Calculations on the gas-phase reaction SnMe3(OtBu) → SnMe3(OH) + Me2C=CH2 with transition-state theory on r2SCAN-D4//PBE0-D3(BJ) (remark: not checked against measurements) yield a log10 of the first-order rate coefficient at the high-pressure limit, in s⁻¹, at 200 °C of -11.5, a log10 of the first-order rate coefficient at the high-pressure limit, in s⁻¹, at 300 °C of -7.1 and a log10 of the first-order rate coefficient at the high-pressure limit, in s⁻¹, at 400 °C of -4.0. With transition-state theory on PBE0-D3(BJ), we obtain for the gas-phase reaction Sb(NHtBu)3 → Sb(NH2)(NHtBu)2 + Me2C=CH2 (remark: not checked against measurements) a log10 of the first-order rate coefficient at the high-pressure limit, in s⁻¹, at 200 °C of -16.1, a log10 of the first-order rate coefficient at the high-pressure limit, in s⁻¹, at 300 °C of -11.0 and a log10 of the first-order rate coefficient at the high-pressure limit, in s⁻¹, at 400 °C of -7.4. With transition-state theory on r2SCAN-D4//PBE0-D3(BJ), we obtain for the gas-phase reaction RhHBr2 → RhBr + HBr (remark: not checked against measurements; the saddle lies below the separated products; the functionals disagree widely; a ground state's spin is unsure; spin-orbit coupling is treated only roughly; the program warned about an electronic state; the products need a change of spin) a log10 of the first-order rate coefficient at the high-pressure limit, in s⁻¹, at 200 °C of -1.4, a log10 of the first-order rate coefficient at the high-pressure limit, in s⁻¹, at 300 °C of 1.2 and a log10 of the first-order rate coefficient at the high-pressure limit, in s⁻¹, at 400 °C of 3.1. Calculations on the gas-phase reaction Hf(nBu)Cl3 → HfHCl3 + C4H8 (C4H8: 1-butene) with transition-state theory on PBE0-D3(BJ) (remark: not checked against measurements; the saddle lies below the separated products) yield a log10 of the first-order rate coefficient at the high-pressure limit, in s⁻¹, at 200 °C of -0.5, a log10 of the first-order rate coefficient at the high-pressure limit, in s⁻¹, at 300 °C of 1.9 and a log10 of the first-order rate coefficient at the high-pressure limit, in s⁻¹, at 400 °C of 3.5. With transition-state theory on r2SCAN-D4//ωB97M-V, we obtain for the gas-phase reaction AsH2(NEtMe) → AsH3 + MeN=CHMe (remark: not checked against measurements) a log10 of the first-order rate coefficient at the high-pressure limit, in s⁻¹, at 200 °C of -12.3, a log10 of the first-order rate coefficient at the high-pressure limit, in s⁻¹, at 300 °C of -7.8 and a log10 of the first-order rate coefficient at the high-pressure limit, in s⁻¹, at 400 °C of -4.6. Calculations on the gas-phase reaction Zr(OMe)3(OiPr) → Zr(OH)(OMe)3 + propene with transition-state theory on PBE0-D3(BJ) (remark: not checked against measurements) yield a log10 of the first-order rate coefficient at the high-pressure limit, in s⁻¹, at 200 °C of -15.6, a log10 of the first-order rate coefficient at the high-pressure limit, in s⁻¹, at 300 °C of -10.5 and a log10 of the first-order rate coefficient at the high-pressure limit, in s⁻¹, at 400 °C of -6.8. With transition-state theory on CCSD(T)//PBE0-D3(BJ), we obtain for the gas-phase reaction Sn(vinyl)4 → SnH(vinyl)3 + C2H2 (remark: not checked against measurements) a log10 of the first-order rate coefficient at the high-pressure limit, in s⁻¹, at 200 °C of -24.1, a log10 of the first-order rate coefficient at the high-pressure limit, in s⁻¹, at 300 °C of -17.5 and a log10 of the first-order rate coefficient at the high-pressure limit, in s⁻¹, at 400 °C of -12.9. With transition-state theory on CCSD(T)//PBE0-D3(BJ), we obtain for the gas-phase reaction SeH(nPr) → SeH2 + propene (remark: not checked against measurements) a log10 of the first-order rate coefficient at the high-pressure limit, in s⁻¹, at 200 °C of -16.1, a log10 of the first-order rate coefficient at the high-pressure limit, in s⁻¹, at 300 °C of -10.8 and a log10 of the first-order rate coefficient at the high-pressure limit, in s⁻¹, at 400 °C of -7.1. With transition-state theory on ωB97M(2)//PBE0-D3(BJ), we obtain for the gas-phase reaction BH2(CF3) → BH + CHF3 (remark: not checked against measurements) a log10 of the first-order rate coefficient at the high-pressure limit, in s⁻¹, at 200 °C of -32.3, a log10 of the first-order rate coefficient at the high-pressure limit, in s⁻¹, at 300 °C of -24.3 and a log10 of the first-order rate coefficient at the high-pressure limit, in s⁻¹, at 400 °C of -18.6. Calculations on the gas-phase reaction Se(OEt)2 → SeH(OEt) + MeCHO with transition-state theory on CCSD(T)//PBE0-D3(BJ) (remark: not checked against measurements) yield a log10 of the first-order rate coefficient at the high-pressure limit, in s⁻¹, at 200 °C of -7.8, a log10 of the first-order rate coefficient at the high-pressure limit, in s⁻¹, at 300 °C of -4.1 and a log10 of the first-order rate coefficient at the high-pressure limit, in s⁻¹, at 400 °C of -1.5. Calculations on the gas-phase reaction ZrEt4 → ZrHEt3 + C2H4 with transition-state theory on ωB97M(2)//ωB97M-V (remark: not checked against measurements; the saddle lies below the separated products) yield a log10 of the first-order rate coefficient at the high-pressure limit, in s⁻¹, at 200 °C of -0.2, a log10 of the first-order rate coefficient at the high-pressure limit, in s⁻¹, at 300 °C of 1.8 and a log10 of the first-order rate coefficient at the high-pressure limit, in s⁻¹, at 400 °C of 3.3. With transition-state theory on PBE0-D3(BJ), we obtain for the gas-phase reaction InMe2(NHtBu) → InMe2(NH2) + Me2C=CH2 (remark: not checked against measurements) a log10 of the first-order rate coefficient at the high-pressure limit, in s⁻¹, at 200 °C of -15.6, a log10 of the first-order rate coefficient at the high-pressure limit, in s⁻¹, at 300 °C of -10.5 and a log10 of the first-order rate coefficient at the high-pressure limit, in s⁻¹, at 400 °C of -6.9. With transition-state theory on CCSD(T)//PBE0-D3(BJ), we obtain for the gas-phase reaction Zn(NHtBu)2 → Zn(NH2)(NHtBu) + Me2C=CH2 (remark: not checked against measurements) a log10 of the first-order rate coefficient at the high-pressure limit, in s⁻¹, at 200 °C of -16.8, a log10 of the first-order rate coefficient at the high-pressure limit, in s⁻¹, at 300 °C of -11.5 and a log10 of the first-order rate coefficient at the high-pressure limit, in s⁻¹, at 400 °C of -7.7. With transition-state theory on PBE0-D3(BJ), we obtain for the gas-phase reaction Te(OiPr)2 → TeH(OiPr) + Me2CO (remark: not checked against measurements) a log10 of the first-order rate coefficient at the high-pressure limit, in s⁻¹, at 200 °C of -5.2, a log10 of the first-order rate coefficient at the high-pressure limit, in s⁻¹, at 300 °C of -1.9 and a log10 of the first-order rate coefficient at the high-pressure limit, in s⁻¹, at 400 °C of 0.5. Calculations on the gas-phase reaction SnH3(NHtBu) → SnH2 + tBuNH2 with transition-state theory on ωB97M-V//PBE0-D3(BJ) (remark: not checked against measurements) yield a log10 of the first-order rate coefficient at the high-pressure limit, in s⁻¹, at 200 °C of -9.1, a log10 of the first-order rate coefficient at the high-pressure limit, in s⁻¹, at 300 °C of -5.1 and a log10 of the first-order rate coefficient at the high-pressure limit, in s⁻¹, at 400 °C of -2.4. Calculations on the gas-phase reaction P(NHtBu)3 → P(NH2)(NHtBu)2 + Me2C=CH2 with transition-state theory on r2SCAN-D4//PBE0-D3(BJ) (remark: not checked against measurements) yield a log10 of the first-order rate coefficient at the high-pressure limit, in s⁻¹, at 200 °C of -16.8, a log10 of the first-order rate coefficient at the high-pressure limit, in s⁻¹, at 300 °C of -11.5 and a log10 of the first-order rate coefficient at the high-pressure limit, in s⁻¹, at 400 °C of -7.7. Calculations on the gas-phase reaction AlH2Ph → AlH + C6H6 with transition-state theory on r2SCAN-D4//PBE0-D3(BJ) (remark: not checked against measurements) yield a log10 of the first-order rate coefficient at the high-pressure limit, in s⁻¹, at 200 °C of -16.4, a log10 of the first-order rate coefficient at the high-pressure limit, in s⁻¹, at 300 °C of -11.1 and a log10 of the first-order rate coefficient at the high-pressure limit, in s⁻¹, at 400 °C of -7.4. With transition-state theory on CCSD(T)//PBE0-D3(BJ), we obtain for the gas-phase reaction SiMe3(NHtBu) → SiMe3(NH2) + Me2C=CH2 (remark: not checked against measurements) a log10 of the first-order rate coefficient at the high-pressure limit, in s⁻¹, at 200 °C of -19.7, a log10 of the first-order rate coefficient at the high-pressure limit, in s⁻¹, at 300 °C of -13.9 and a log10 of the first-order rate coefficient at the high-pressure limit, in s⁻¹, at 400 °C of -9.9. Calculations on the gas-phase reaction IrHCl2 → IrCl + HCl with transition-state theory on PBE0-D3(BJ) (remark: not checked against measurements; the saddle lies below the separated products; spin-orbit coupling is treated only roughly) yield a log10 of the first-order rate coefficient at the high-pressure limit, in s⁻¹, at 200 °C of -11.0, a log10 of the first-order rate coefficient at the high-pressure limit, in s⁻¹, at 300 °C of -6.2 and a log10 of the first-order rate coefficient at the high-pressure limit, in s⁻¹, at 400 °C of -2.9. Calculations on the gas-phase reaction Ga(NEt2) → GaH + EtN=CHMe with transition-state theory on CCSD(T)//PBE0-D3(BJ) (remark: not checked against measurements; the saddle lies below the separated products) yield a log10 of the first-order rate coefficient at the high-pressure limit, in s⁻¹, at 200 °C of -1.1, a log10 of the first-order rate coefficient at the high-pressure limit, in s⁻¹, at 300 °C of 1.6 and a log10 of the first-order rate coefficient at the high-pressure limit, in s⁻¹, at 400 °C of 3.5. Calculations on the gas-phase reaction SiH3(NiPr2) → SiH2 + HNiPr2 with transition-state theory on CCSD(T)//PBE0-D3(BJ) (remark: not checked against measurements) yield a log10 of the first-order rate coefficient at the high-pressure limit, in s⁻¹, at 200 °C of -17.2, a log10 of the first-order rate coefficient at the high-pressure limit, in s⁻¹, at 300 °C of -11.9 and a log10 of the first-order rate coefficient at the high-pressure limit, in s⁻¹, at 400 °C of -8.2. With transition-state theory on CCSD(T)//PBE0-D3(BJ), we obtain for the gas-phase reaction SnH3Me → SnH2 + CH4 (remark: not checked against measurements) a log10 of the first-order rate coefficient at the high-pressure limit, in s⁻¹, at 200 °C of -11.1, a log10 of the first-order rate coefficient at the high-pressure limit, in s⁻¹, at 300 °C of -6.8 and a log10 of the first-order rate coefficient at the high-pressure limit, in s⁻¹, at 400 °C of -3.7. With transition-state theory on PBE0-D3(BJ), we obtain for the gas-phase reaction Si(NMe2)3(OiPr) → Si(NMe2)3(OH) + propene (remark: not checked against measurements) a log10 of the first-order rate coefficient at the high-pressure limit, in s⁻¹, at 200 °C of -14.4, a log10 of the first-order rate coefficient at the high-pressure limit, in s⁻¹, at 300 °C of -9.5 and a log10 of the first-order rate coefficient at the high-pressure limit, in s⁻¹, at 400 °C of -6.0. With transition-state theory on CCSD(T)//PBE0-D3(BJ), we obtain for the gas-phase reaction Ti(iPr)Cl3 → TiHCl3 + propene (remark: not checked against measurements; the saddle lies below the separated products) a log10 of the first-order rate coefficient at the high-pressure limit, in s⁻¹, at 200 °C of -2.5, a log10 of the first-order rate coefficient at the high-pressure limit, in s⁻¹, at 300 °C of 0.2 and a log10 of the first-order rate coefficient at the high-pressure limit, in s⁻¹, at 400 °C of 2.1.